{"formula": "CH₃OH(ad) → CH₃O(ad) + H(ad) on Cp/Rh(111) (Cp precoverage 1.9 × 10¹⁴ cm⁻²)", "case": "1.57 nm² cell", "xc": "RPBE//rev-vdW-DF2", "remark": "not checked against measurements", "reaction energy (each species adsorbed separately) [eV]": 0.26}
{"formula": "SiH₂Cl₂* → SiH₂Cl* + Cl* elementary reaction on Si-terminated NbSi₂ ((101̄2) facet) with an Cl precoverage of 9.1 per nm²", "case": "1.53 nm² cell", "xc": "r2SCAN+rVV10//rev-vdW-DF2", "remark": "not checked against measurements; the surface itself rearranges; the layer rearranges into a lower form than its reference; an adsorbed state may be short-lived; it may split as it lands; the layer rearranges into a higher form than its reference, and a lower one may exist; the layer has a lower arrangement that the search missed; the search may have missed a lower arrangement of the layer; may include a further rebuilding of the surface", "reaction energy (each species adsorbed separately) [eV]": 0.01}
{"formula": "dissociation of adsorbed SiCl₂F₂ into adsorbed SiCl₂F and F on the Co/Si-terminated CoSi₂(110) surface", "xc": "RPBE//rev-vdW-DF2", "remark": "not checked against measurements", "reaction energy (each species adsorbed separately) [eV]": -0.17}
{"formula": "amorphous Zn2SiO4", "case": "reaction Si-O + HCl → Si-Cl + H-O of one molecule with one Si-O bond, at one 1.61 Å bond picked for a low transition state, with the attacked Si bonded to 4 O, and the leaving O to 1 Si and 2 Zn at angles of 100° and 163° to the bond", "xc": "PBE0-D3(BJ) on r2SCAN+rVV10 geometries", "remark": "the same calculation in r2SCAN+rVV10 missed its lab check on reaction energies; a learned potential made the glass; other bonds change too; the search is unsure in glasses with a metal; the molecule splits at another bond first", "reaction energy (from the free gas and the empty glass, negative if favourable) [eV]": 0.81}